First-principles data

When CdHgSe2 (space group I-42d) is calculated with HSEsol, the calculated lowest direct bandgap is 0.511 eV.
We ran PET-MAD-S 1.6 (machine-learned potential) on F₆LiRbTe (space group P312) and found that its atomic volume is 17.8 A^3/atom.
When WZ AlAs (ε = +2.4% along [0001], all other strain components zero) is calculated with G0W0+BSE, the refractive index at λ = 589 nm from the Bethe–Salpeter equation is 3.275. As measured, unstrained AlAs (zincblende, F-43m) has a refractive index of 3.3 (wavelength between 540 and 590 nm).
We ran HISS on Ga₇N₃P₂Sb₂ (space group R3m) and found that its calculated energy gap is 0.00 eV.
We ran optB88-vdW on Zr2TaNbGe2 (space group Immm) and found that its heat of formation is -0.65 eV per atom.
We ran GW (G₀W₀@r2SCAN) on SiTe (space group Cmc2₁) and found that its calculated energy gap is 1.15 eV. Measurements on SiTe (amorphous) find an optical gap of 1.24 eV (mobility edge to mobility edge transition, pump-probe reflectivity).
We ran SCAN+rVV10 on ZrIrGe (space group P-62m) (remark: doubtful: it includes the strain energy of another functional's geometry) and found that its heat of formation is -1.07 eV per atom.
We ran GAM on PbHg7SSe7 (space group P3m1) (remark: without LO-TO splitting) and found that its highest Γ-point phonon frequency is 202 cm-1.
When GeSi₃Sn₂ (space group I4̄m2) ((001) in-plane biaxial strain of +1%) is calculated with LDA, the atomic volume is 24.7 A^3/atom.
We ran SCAN+rVV10 on the Ti-Ta compound Ti₅Ta (space group P6̄2m) (remark: doubtful: it includes the strain energy of another functional's geometry) and found that its heat of formation is 0.06 eV per atom.
We ran r2SCAN on CdInSSb (space group R3m) and found that its D_calc is 5.188 g/cc, its mean nearest-neighbour distance is 2.629 angstrom, its length of lattice vector a is 4.446 angstrom, its length of lattice vector c is 21.37 angstrom and its avg. NN distance at the Sb site (4 neighbors) is 2.769 angstrom.
When C14 Be2Mo (space group P63/mmc) is calculated with PBEsol, the electrical resistivity at 300 K is 22.4 μΩ·cm.
We ran r2SCAN on In3Al2N5 (space group R3m) and found that its atomic volume is 13.5 A^3/atom.
We ran PBEsol on FeIr3 (space group R-3m) and found that its atomic volume is 13.2 A^3/atom.
When LiAu (space group P4/nmm) (2 + 2 superlattice) is calculated with r2SCAN, the calculated energy gap is 0.00 eV.
When HNaSZn (space group R3̄m) is calculated with DSH, the calculated lowest direct bandgap is 5.100 eV.